PBEsol run on K2MgGeS4 (space group I-42m), (100) surface, 3.8 Å film finished: ionization energy = 5.92 eV
optPBE-vdW run on monoclinic VSCl (space group No. 12), ultrathin sheet, 2L finished: ionization energy = 5.48 eV
r2SCAN run on Sr2CuP2O8 (space group C2/m), (001) surface, 12.6 Å film (remark: not the ground state) finished: ionization energy = 5.86 eV
rMS-RPBEl run on (010)-oriented monoclinic In₃AsS₃ surface (space group No. 8), film 8.1 angstroms in thickness finished: ionization energy = 5.92 eV
LDA run on FeOCl-type zirconium chloronitride, ultrathin sheet, 2L finished: ionization energy = 6.74 eV
HISS run on (100)-oriented orthorhombic RbAgO₂ surface (space group No. 63), film 7.0 angstroms in thickness finished: ionization energy = 5.62 eV
r2SCAN run on CdCl2-type CoCl2 (space group R-3m), sheet, 3 layers finished: ionization energy = 6.80 eV
r2SCAN run on (110)-oriented orthorhombic SrAg₂GeS₄ surface (space group No. 31), film 10.6 angstroms in thickness finished: ionization energy = 5.14 eV